| formula | space group | method | remark | enthalpy of formation [eV/atom] |
|---|---|---|---|---|
| cubic KNa2GaH6 | Fm-3m | SG4 | - | 0.1 |
| Rb6AsBi | P-6m2 | SCAN+rVV10 | - | -0.4 |
| orthorhombic Fe4RuCoAl6 | Cmmm | PBEsol | - | -0.4 |
| In4AlN2As3 | R3m | HSE06 | doubtful: it includes the strain energy of another functional's geometry | -0.1 |
| monoclinic PtSTe | P21/m | TM | doubtful: it includes the strain energy of another functional's geometry | -0.3 |
| monoclinic RbAlS2 | C2 | AM05 | doubtful: it includes the strain energy of another functional's geometry | -1.2 |
| orthorhombic Sc2SbSe | Pnma | optB88-vdW | doubtful: it includes the strain energy of another functional's geometry | -1.4 |
| tetragonal Hg2Mo2NiIr3 | I4mm | PBEsol | - | 0.0 |
| Mg5VRh6 | Cmmm | PBEsol | - | -0.5 |
| tetragonal BaCaSb | P4/nmm | optB86b-vdW | doubtful: it includes the strain energy of another functional's geometry | -0.9 |
| LaAgSe2O8 | P-3m1 | PBEsol | - | -1.3 |
| rhombohedral Hg2Zn3SeTe4 | R3m | PBEsol | - | -0.3 |